Calculated properties

## Zr₅Al₂C₃ in C2/m, monoclinic, point defect B_{C} (site 2 of 2), 1 in every 9 substituted
PBEsol results
N(E) within ~0.4 eV of E_F: 0.400 states/eV per atom